atomic H on NH2/NH3-covered GaN(0001) (NH2 on 75% and NH3 on 25% of top Ga atoms) (coverage 0.95 per nm²) was studied in r²SCAN+rVV10 (remark: a self-trapped state could be lower; the gap nearly closes, so it's sensitive to the cell and method; the slab has an unscreened polarization field), where its nonlocal dispersion term of the adsorption energy equals -0.08 eV, its zero-point energy change on adsorption equals 0.33 eV and its highest harmonic wavenumber of the adsorbate equals 2766 cm-1.

OH adsorbed on β-Si3N4(0001) with 6.0 F and 6.0 NH per nm² (coverage 0.67 per nm², intact) was studied in r²SCAN+rVV10 (remark: the gap nearly closes, so it's sensitive to the cell and method; a bond of the surface opens), where its nonlocal dispersion term of the adsorption energy equals -0.11 eV, its zero-point energy change on adsorption equals 0.17 eV and its highest harmonic wavenumber of the adsorbate equals 3596 cm-1.

HBr adsorbed on bare monoclinic HfO2(001) (coverage 0.95 per nm², reacted: split into Br (on Hf) and H (on O), 1 Br-H bond opened) was studied in r²SCAN+rVV10 (remark: the surface is metastable, as it has a lower form), where its nonlocal dispersion term of the adsorption energy equals -0.22 eV.

Within r²SCAN+rVV10, CF2 on the bare In2O3(111) surface, bixbyite structure (coverage 0.56 per nm², intact) (remark: electrons probably enter the slab's conduction band, so it's sensitive to the cell and method; a lower structure may have been missed; a bond of the surface opens) is found to have a nonlocal dispersion term of the adsorption energy of -0.23 eV, a zero-point energy change on adsorption of 0.15 eV and a highest harmonic wavenumber of the adsorbate of 1125 cm-1.

SiH3(NMe2) adsorbed on bare Ir(111) (coverage 0.98 per nm², reacted: split into SiC2H6N (on Ir) and 3 × H (on Ir), 3 Si-H bonds opened) was studied in r²SCAN+rVV10, where its nonlocal dispersion term of the adsorption energy equals -0.49 eV.

O2 on the bare Ta-terminated θ-TaN(0001) surface (coverage 1.12 per nm², reacted: split into 2 × O (on Ta), 1 O-O bond opened) was studied in r²SCAN+rVV10 (remark: the surface is metastable, as it has a lower form), where its nonlocal dispersion term of the adsorption energy equals -0.21 eV.

SiH3(NMe2) adsorbed on bare Rh(111) (coverage 1.01 per nm², reacted: split into SiC2H6N (on Rh) and 3 × H (on Rh), 3 Si-H bonds opened) was studied in r²SCAN+rVV10, where its nonlocal dispersion term of the adsorption energy equals -0.49 eV.

HCl adsorbate on a clean MgO(100) substrate (coverage 0.71 per nm², reacted: split into Cl (on Mg) and H (on O), 1 Cl-H bond opened) was studied in r²SCAN+rVV10, where its nonlocal dispersion term of the adsorption energy equals -0.11 eV.

SiH2Cl2 adsorbed on the clean Co(0001) surface (coverage 1.19 per nm², reacted: split into SiCl2 (on Co) and 2 × H (on Co), 2 Si-H bonds opened) was studied in r²SCAN+rVV10, where its nonlocal dispersion term of the adsorption energy equals -0.45 eV.

trisilylamine adsorbed on bare Ta(110) (coverage 0.81 per nm², reacted: split into Si3NH3 (on Ta) and 6 × H (on Ta), 6 Si-H bonds opened) was studied in r²SCAN+rVV10, where its nonlocal dispersion term of the adsorption energy equals -0.79 eV.

Within r²SCAN+rVV10, HF on the clean rutile GeO2(110) surface (coverage 0.93 per nm², reacted: split into F (on Ge) and H (on O), 1 F-H bond opened) is found to have a nonlocal dispersion term of the adsorption energy of -0.13 eV.

Within r²SCAN+rVV10, ClF3 on clean Ge(100)-p(2×2) with buckled dimers (coverage 0.78 per nm², reacted: split into Cl (on Ge) and 3 × F (on Ge), 3 Cl-F bonds opened) is found to have a nonlocal dispersion term of the adsorption energy of -0.15 eV.

ZnEt2 adsorbed on bare rutile SnO2(110) (coverage 0.78 per nm², intact) was studied in r²SCAN+rVV10 (remark: the gap nearly closes, so it's sensitive to the cell and method; at best metastable, as a reacted form is lower in r2SCAN+rVV10), where its nonlocal dispersion term of the adsorption energy equals -0.46 eV.

atomic H adsorbed on bare anatase TiO2(101) (coverage 0.86 per nm²) was studied in r²SCAN+rVV10 (remark: a self-trapped state could be lower; the gap nearly closes, so it's sensitive to the cell and method), where its nonlocal dispersion term of the adsorption energy equals -0.04 eV, its zero-point energy change on adsorption equals 0.30 eV and its highest harmonic wavenumber of the adsorbate equals 3654 cm-1.

Within r²SCAN+rVV10, O3/TiN(111) (Ti-terminated, clean) (coverage 1.08 per nm², reacted: split into 3 × O (on Ti), 2 O-O bonds opened) (remark: may include a change of the slab's magnetic state; the slab's magnetism is unchecked; the slab's magnetism is probably much exaggerated) is found to have a nonlocal dispersion term of the adsorption energy of -0.23 eV.

Within r²SCAN+rVV10, atomic H adsorbed on AlN(10-10), with one NH2 on each top Al and one H on each top N (coverage 1.08 per nm²) (remark: a self-trapped state could be lower) is found to have a nonlocal dispersion term of the adsorption energy of -0.10 eV, a zero-point energy change on adsorption of 0.32 eV and a highest harmonic wavenumber of the adsorbate of 3026 cm-1.

F2 on Mo(110) bearing a (2×1) half layer of O at threefold sites (coverage 0.89 per nm², reacted: split into 2 × F (on Mo), 1 F-F bond opened) was studied in r²SCAN+rVV10, where its nonlocal dispersion term of the adsorption energy equals -0.20 eV.

Within r²SCAN+rVV10, GeCl4 adsorbed on the clean Ru(0001) surface (coverage 0.99 per nm², reacted: split into GeCl (on Ru) and 3 × Cl (on Ru), 3 Ge-Cl bonds opened) is found to have a nonlocal dispersion term of the adsorption energy of -0.81 eV.

Within r²SCAN+rVV10, F2 adsorbate on a clean Cu2O(111) substrate (coverage 0.81 per nm², reacted: split into 2 × F (on Cu), 1 F-F bond opened) (remark: the gap nearly closes, so it's sensitive to the cell and method; distant slab atoms move, so it may depend on the cell's size; the surface is metastable, as it has a lower form) is found to have a nonlocal dispersion term of the adsorption energy of -0.10 eV.

MeSO3H adsorbed on bare RuO2(110) (coverage 0.85 per nm², reacted: split into CH3SO3 (on Ru) and H (on O), 1 O-H bond opened) was studied in r²SCAN+rVV10 (remark: the slab's magnetism is unchecked; the slab's magnetism is probably much exaggerated), where its nonlocal dispersion term of the adsorption energy equals -0.46 eV.